Computed values

crystal & space group & case & theory & remark & result \\
\hline
HfO2 & Pca21 & C on O's site next to a vacancy of O, charge +1, spin 1/2, on the O site with 4 Hf at a mean 2.18 Å and the O site with 4 Hf at a mean 2.18 Å, about C1 symmetry, nucleus: Hf with 6 O at 2.06 to 2.25 Å and 1 C at 2.32 Å, 2.32 Å from the atom with the most spin & HSE06 & this charge is never the stable one; the electron may be partly the host's own & Voronoi spin population of the atom 0.043 electrons; atomic s spin population ρs (PAW sphere) 0.002 electrons; net p-electron spin within the atom's projector augmented-wave sphere 0.003 electrons; d-projected spin magnetization within the atom's PAW sphere 0.032 electrons \\
4H-SiC & - & pair made of Si on the C site and substitutional vanadium on the Si site, 4H polytype, charge -1, spin 1, on the quasi-cubic site of C and the quasi-cubic site of Si, about C3v symmetry, nucleus: Si with 4 C at 1.83 to 1.94 Å and 1 V at 2.64 Å, 2.64 Å from the atom with the most spin, mean of 3 alike & PBEsol on HSE06 geometries & - & Voronoi spin population of the atom 0.038 electrons \\